formula; space group; system; functional; remark; result
dicalcium aluminate (Ca2Al2O5); Fmmm; H_{i}; HSE; -; "transition level above valence band (+1/-1) 3.03 eV; transition level below conduction band (+1/-1) 2.13 eV"
(010) Cu1 La1 S1 Te1 surface; P21/c; outermost layer La, subsurface Te, from the bulk band edges; r²SCAN; -; ionization potential 3.17 eV
ZrSiO4; I41/amd; Al on Si's site next to Al on Si's site; PBE0; the host may rearrange around Al_Si–Al_Si(+1); binding energy (positive if they attract) (Al_Si(0) + Al_Si(+1) → Al_Si–Al_Si(+1)) 1.10 eV
As1 Cd1 Na1; Pnma; V_{Cd}, defect formation energy minimized over growth conditions; r²SCAN with HSE06 band edges; -; formation energy with Fermi level in mid gap 1.37 eV
(11-20) Mg1 Pd1 Sm1 surface; P-62m; outermost layer a half layer of Mg, subsurface 2 Mg; r²SCAN; -; work function 3.27 eV
(100) Ag1 Se2 Y1 surface; P-421m; outermost layer Se, subsurface YAg, from the bulk band edges; HSE; -; ionization potential 6.29 eV
cadmium selenide (CdSe); P63mc; As_{Se}, crystallographic site 2a located at 0, 0, 0.19; r²SCAN+rVV10 with HSE06 band edges; further charges may be stable; "unpaired electrons (charge 0) 1; unpaired electrons (charge -1) 0.00"
(100) C2 Hf1 Ta1 surface; P4/mmm; outermost layer a half layer of TaC, subsurface HfC; r²SCAN; -; "outer atoms move out from slab middle (Ta) -0.33 Å; outer atoms move out from slab middle (C) -0.07 Å"
(001) Cu1 K1 Na1 O10 Si4 surface; P-1; outermost layer 2 O, subsurface NaCu; r²SCAN; -; surface energy 0.76 J/m²
Ca2GeO4; Pnma; self-trapped electron; r²SCAN; -; "trapping energy 0.07 eV; level below conduction band 2.09 eV; distortion energy 2.02 eV"
SrAg2V4O12; P4/nbm; -; r²SCAN; -; "nearest neighbours (V–O) 1.66 Å; nearest neighbours (Ag–O) 2.37 Å; nearest neighbours (Sr–O) 2.57 Å"
Ag2 Ba1 F6 Pd1; C2/m; Ba_{Ag}; r²SCAN with HSE06 band edges; further charges may be stable; "transition level above valence band (+1/0) 1.70 eV; transition level below conduction band (+1/0) 1.59 eV"
cubic yttria; -; Ge_{Y}–Ca_{Y} complex; r²SCAN; "some electrons of Ca_Y–Ge_Y(-3) may be the host's own; some electrons of Ca_Y–Ge_Y(-4) may be the host's own"; transition level above valence band (-3/-4) 4.80 eV
bismuth copper oxyselenide (BiCuOSe); P4/nmm; Cu_{Bi}, defect formation energy minimized over growth conditions; r²SCAN with HSE06 band edges; further charges may be stable; formation energy with Fermi level in mid gap 0.42 eV
Al2 B2 F2 O6 Sn1; I41/amd; V_{F}, defect formation energy minimized over growth conditions; r²SCAN with HSE06 band edges; -; formation energy with Fermi level in mid gap 2.02 eV
In4As3P; P-43m; As vacancy; DD-RSH-CAM; -; "transition level above valence band (+3/+1) 0.10 eV; transition level below conduction band (+3/+1) 0.62 eV; transition level above valence band (+1/0) 0.71 eV; transition level below conduction band (+1/0) 0.00 eV"
Ag1 Ba1 Sc1 Se3; P21/m; Sc_{Ba}, defect formation energy minimized over growth conditions; r²SCAN+rVV10 with HSE06 band edges; -; formation energy with Fermi level in mid gap 1.83 eV
(010) β-calcium metasilicate surface; P-1; outermost layer Si, subsurface CaO, from the bulk band edges; r²SCAN; -; ionization potential 5.88 eV
(010) kotoite-type cadmium orthoborate surface; -; outermost layer O, subsurface B, 2 O and 3 Cd; r²SCAN; -; surface energy 1.23 J/m²
alpha-aluminum oxide; R-3c; Zr_{Al}–La_{Al} complex; HSE; some electrons of La_Al–Zr_Al(-2) may be the host's own; "transition level above valence band (-1/-2) 7.99 eV; transition level below conduction band (-1/-2) 0.12 eV"
Ag1 Se2 Tm1; P212121; N_{Se}, 4a site at x = 0.23, y = 0.98, z = 0.53, growth conditions giving the lowest defect formation energy; r²SCAN with HSE06 band edges; -; formation energy with Fermi level in mid gap 1.94 eV
full-Heusler ScPd2Sn; -; V_{Sc}^×, μ_Sc at the Sc-rich limit; r²SCAN; -; "unrelaxed formation energy 3.00 eV; change of net moment 0.0 μB"
(10-11) Co3 Ta1 surface; R-3m; outermost layer 2 Co, subsurface 2 Co and Co and, on the other side, outermost layer 2 Co, subsurface Co; r²SCAN; -; "mean surface energy 2.71 J/m²; mean tensile surface stress averaged over directions 1.9 N/m"
(10-12) Ga2 Mg1 surface; P63/mmc; outermost layer a half layer of Mg, subsurface Ga; r²SCAN; -; outer atoms move out from slab middle (Mg) 0.02 Å